DFT results

When O on As's site next to S on As's site in zinc-blende GaAs (F-43m) (charge +1, spin 1/2, about Cs symmetry, nucleus: As with 4 Ga at 2.43 to 2.46 Å, 6.19 Å from the atom with the most spin) is calculated with PBEsol on HSE06 geometries (remark: this charge is never the stable one; the isotropic part lacks core polarization; in a test radical the isotropic part was over 25% off the all-electron value), the isotropic hyperfine coupling to arsenic-75 is 15.1 MHz and the ⁷⁵As anisotropic hyperfine constant b (A∥ = a + 2b) is 4.70 MHz.